DFT results

## SnPb4Se4Te [R3m], (11-20) facet, 6.5 Å thin film
GGA-PBEsol results
electron affinity: 4.07 eV

## Al5InN6 [Cm], aluminum-site lead (PbAl) (site 4 of 5), substituted fraction x = 1/10
GGA-PBEsol results
remark: doubtful
substitution energy: 5.63 eV

## Cd2MgTe3 [Imm2], (010) facet, 20.6 Å thin film
r2SCAN+rVV10 results
electron affinity: 3.83 eV

## ordered AlTe0.5Se0.25S0.25, sulfur-site iodine (IS) in a sheet, substituted fraction x = 1/4
DFT-LDA results
remark: doubtful: it includes the strain energy of another functional's geometry
substitution energy: 1.35 eV

## SnZrSe4 [P2/m]
r2SCAN+D3(BJ)+SOC results
density of states within about 0.2 eV of the Fermi level: 0.169 states/eV per atom

## In4AlSb5 [Cm], Si substituting for In (site 1 of 4), 1 in 12
r²SCAN results
lattice constant a: 15.11 Å
lattice constant b: 4.585 Å
lattice constant c: 11.18 Å
mean distance from the doped site to its 4 nearest neighbours: 2.653 Å
change in volume per atom: -0.464 %

## Sc5YN6 [C2/m], (100) facet, 4.9 Å thin film
PET-OMAD-S (machine-learned potential) results
surface energy: 3.18 J/m²

## Bi2Cs [Fd-3m], bismuth-site antimony (SbBi), substituted fraction x = 1/16
GGA-PBEsol results
lattice constant a: 9.599 Å
mean distance from the doped site to its 6 nearest neighbours: 3.365 Å
change in volume per atom: -0.609 %

## L1₁-ordered CuPt, (10-10) facet, 4.7 Å thin film
GGA-PBE results
density of states within about 0.2 eV of the Fermi level: 0.910 states/eV per atom

## GeTe, germanium-site gallium (GaGe) in a sheet, 5.56% Ga doping
GGA-PBEsol results
height between the outermost atoms: 3.186 Å
mean distance from the doped site to its 5 nearest neighbours: 2.942 Å
change in area per atom: -0.321 %

## ZrO2, thin film exposing the (001) face, thickness ~8 Å, Se replacing the outermost O atoms
GGA-PBEsol results
electron affinity: 5.10 eV

## AlGa2In3N6 [Cm], neutral vacant nitrogen site (VN) (next to 1 Al, 2 Ga and 1 In), relative to the pure elements, supercell of 36 atoms
GGA-PBE results
formation energy: 2.60 eV

## NbV2N3 [P-6m2], neutral native nitrogen interstitial (N_i), relative to the pure elements, supercell of 24 atoms
DFT-LDA results
remark: doubtful: it includes the strain energy of another functional's geometry
formation energy: 3.23 eV

## CuSe [P4/nmm]
PBE+D3(BJ) results
lattice constant a: 3.709 Å
lattice constant c: 5.238 Å
density: 6.568 g/cm³
mean distance to the nearest neighbour: 2.425 Å
mean spacing of the layers: 5.238 Å
experimental value: CuSe (klockmannite (α), P63/mmc): density 5.99 g/cm³

## HfSSe [P3m1], 2D form, 3-layer
PET-MAD-S 1.6+D3(BJ) (machine-learned potential) results
cleavage energy: 0.35 J/m²

## Cs2SiCl3F3 [Fmm2]
r²SCAN results
formation energy: -2.59 eV per atom

## GaSbP6 [R3m]
PET-OMAD-S (machine-learned potential) results
bulk modulus: 53 GPa

## Ru9Nb2Ta [P4/mmm], neutral vacant niobium site (VNb), 24-atom host supercell
GGA-PBE results
mean outward shift of the defect site's first shell of neighbours: -0.098 Å
largest shift of a host atom: 0.152 Å

## AlSc3InYN6 [Cm]
GGA-PBEsol results
density: 5.382 g/cm³
mean distance to the nearest neighbour: 2.164 Å
lattice constant a: 10.46 Å
lattice constant b: 3.183 Å
lattice constant c: 9.219 Å
β of the conventional cell: 115.3 °

## WMoS2Se2 [P-3m1], Fe substituting for W, 1 in 6
r2SCAN+D3(BJ) results
substitution energy: 2.71 eV

## ZrN [P63/mmc], (10-10) facet, 5.5 Å thin film
GGA-PBEsol results
surface energy: 1.65 J/m²

## WTaO4 [Cmmm], oxygen-site nitrogen (NO) (next to 1 Ta and 2 W), 25% N doping
DFT-LDA results
remark: doubtful: the cell's symmetry or starting geometry may have kept it from a lower structure
lattice constant a: 6.867 Å
lattice constant b: 6.861 Å
lattice constant c: 2.876 Å
mean distance from the doped site to its 3 nearest neighbours: 1.982 Å
change in volume per atom: 1.081 %

## Al3NiRu [I4mm], neutral vacant aluminum site (VAl) (next to 2 Al, 4 Ni and 4 Ru), 25-atom host supercell
r²SCAN results
density of states within about 0.4 eV of the Fermi level: 0.351 states/eV per atom

## BaSbBr [Fdd2], (010) facet, 7.7 Å thin film
GGA-PBEsol results
surface energy: 0.32 J/m²